DFT results

Calculations on NbGa4 (Im-3m) with r²SCAN yield an incompressibility of 75 GPa.
Measurements on Y2MgS4 (α, Yb3S4 type, Pnma) find a density of 3.62 g/cm³ (low-temperature modification, direct density measurement). With HSEsol, we obtain for spinel Y2MgS4 (Fd-3m) a calculated Eg^dir of 2.68 eV, a theoretical density of 3.25 g/cm³ and an E_compound − E_competing phases of 31 meV per atom.
With vdW-DF3-opt2, we obtain for SbTeSe (C2/m) a net magnetic moment μ of 0.00 μB/atom.
With r²SCAN, we obtain for the (001) surface of Li6Fe5CoAs6 (C222) an electron work function of 2.94 eV.